{"compound": "cubic MgCu2In", "space_group": "No. 225", "method": "r2SCAN", "ΔEf [eV/atom]": -0.10}
{"compound": "tetragonal Ti4PtLi", "space_group": "No. 123", "method": "HSE06", "remark": "doubtful: it relaxed to a cell whose proportions differ from the given one's by over 8%", "ΔEf [eV/atom]": -0.29}
{"compound": "tetragonal KAg2PO4", "space_group": "No. 121", "method": "PBEsol", "ΔEf [eV/atom]": -1.47}
{"compound": "tetragonal lutetium niobate (LuNbO4)", "space_group": "No. 125", "method": "mBEEF", "ΔEf [eV/atom]": -3.42}
{"compound": "trigonal ZnCd2SeTe2", "space_group": "No. 156", "method": "r2SCAN", "remark": "doubtful: it includes the strain energy of another functional's geometry", "ΔEf [eV/atom]": -0.57}
{"compound": "PtPdSe4", "space_group": "P21/c", "method": "TM", "remark": "doubtful: it includes the strain energy of another functional's geometry", "ΔEf [eV/atom]": -0.22}
{"compound": "orthorhombic BAl2PAs2", "space_group": "No. 71", "method": "r2SCAN", "ΔEf [eV/atom]": 0.24}
{"compound": "tetragonal Pb4CaTe5", "space_group": "No. 139", "method": "PET-OMat-S (machine-learned potential)", "ΔEf [eV/atom]": -0.66}